DFT results

| compound | space group | system | functional | remark | result |
|---|---|---|---|---|---|
| Ti2WAl2 | No. 127 | - | r²SCAN | - | N(E) within ~0.2 eV of EF 0.667 states/eV per atom; isotropic shear modulus μ (Hill approximation) 74.76 GPa; aggregate Young's modulus Y (VRH) 192.7 GPa; c11 227.0 GPa; c12 157.8 GPa; c13 113.1 GPa |
| Ti2NiPt | Pmm2 | at 2 GPa | PET-OMAD-S (machine-learned potential) | - | atomic volume 14.0 A^3/atom |
| Cs2SH2Br4 | No. 139 | - | PBEsol | without LO-TO splitting | top zone-centre optical mode 1494 cm-1 |
| Pb2ZnSnS4 | No. 166 | - | PBEsol | - | softest optical mode frequency at q = 0 (negative if unstable) 29.40 cm-1 |
| HfSn2GeO8 | Cmmm | - | r²SCAN | - | bulk modulus B0 220 GPa |
| Ba4Sr6CoPd | No. 47 | - | PBEsol+DMFT | - | largest long-lived d-shell local moment in the paramagnetic state 0.924 Bohr magnetons; largest unscreened (instantaneous) d-shell local moment 1.238 Bohr magnetons; mass enhancement m*/m 1.523 |
| In3Se | I4/mmm | - | PBEsol+SOC | doubtful: it includes the strain energy of another functional's geometry | relative energy vs. the Imm2 polymorph 54.99 meV per atom |
| BaVI4 | P2/m | - | vdW-DF-cx | doubtful | direction-averaged hole mass mh (harmonic mean) 2.406 m₀ |